Na2Li2TiO4 in C2/m, on the lattice of Na2Li2HfO4 by DFT (PBEsol) => calculated band gap 2.70 eV